{"compound": "amorphous La-doped SiO2 (24 cation % La)", "method": "a learned potential", "density [g/cm³]": 3.226, "number density [atoms/nm³]": 66.02, "mean coordination of the cations": 4.654}
{"compound": "amorphous Sn-doped Ga2O3 (11 cation % Sn)", "method": "r2SCAN+rVV10", "remark": "a learned potential made the glass", "density [g/cm³]": 5.476, "Young's modulus [GPa]": 120, "mean coordination of the cations": 4.79, "mean bond length [Å]": 1.916, "formation energy [eV/atom]": -1.98}
{"compound": "amorphous Hf-Ti-Si-Ta-O (cation ratio Hf:Ti:Si:Ta = 60:21:10:9)", "method": "r2SCAN+rVV10", "remark": "a learned potential made the glass", "density [g/cm³]": 7.488, "Young's modulus [GPa]": 130, "mean coordination of the cations": 5.86, "mean bond length [Å]": 2.027, "formation energy [eV/atom]": -3.47}
{"compound": "amorphous germanium-sulfur (21 at.% Ge and 79 at.% S)", "method": "a learned potential", "density [g/cm³]": 2.269, "number density [atoms/nm³]": 33.67, "mean coordination": 2.426}
{"compound": "amorphous silicon (2.075 g/cc)", "method": "r2SCAN+rVV10", "remark": "a learned potential made the glass", "Young's modulus [GPa]": 102, "mean coordination": 3.94, "mean bond length [Å]": 2.394, "formation energy [eV/atom]": 0.293, "pressure [GPa]": -3.9}
{"compound": "amorphous titanium-iron-tantalum (57 at.% Ti, 30 at.% Fe and 13 at.% Ta)", "method": "DFT-r2SCAN", "remark": "a learned potential made the glass", "density [g/cm³]": 7.314, "mean coordination": 12.6, "mean bond length [Å]": 2.820, "formation energy [eV/atom]": 0.0665}
{"compound": "amorphous iron-cobalt-boron (58 at.% Fe, 18 at.% Co and 24 at.% B)", "method": "DFT-r2SCAN", "remark": "a learned potential made the glass", "density [g/cm³]": 7.477, "mean coordination": 12.1, "mean bond length [Å]": 2.436, "formation energy [eV/atom]": -0.00940}
{"compound": "amorphous germanium-tellurium-sulfur (8 at.% Ge, 9 at.% Te and 83 at.% S)", "method": "r2SCAN with HSE06's shift", "remark": "a learned potential made the glass; this method failed a lab check: Tauc gap, between like materials", "theoretical Tauc gap [eV]": 1.81}
{"compound": "amorphous Bi50Ta50 oxide", "method": "r2SCAN with HSE06's shift", "remark": "a learned potential made the glass", "theoretical Tauc gap [eV]": 4.06, "refractive index at 633 nm": 2.242}
{"compound": "amorphous Zr-Al-Sc-O (cation ratio Zr:Al:Sc = 68:17:15)", "method": "r2SCAN with HSE06's shift", "remark": "a learned potential made the glass", "theoretical Tauc gap [eV]": 5.14, "refractive index at 633 nm": 2.111}
{"compound": "amorphous Si20.6Al12.5Y7.3O37.6N22.1", "method": "DFT-HSE06", "remark": "a learned potential made the glass", "theoretical gap with tail states [eV]": 4.51}
{"compound": "amorphous La20.7Hf17.6O52.4N9.3", "method": "DFT-r2SCAN", "remark": "a learned potential made the glass", "static dielectric constant": 22.4}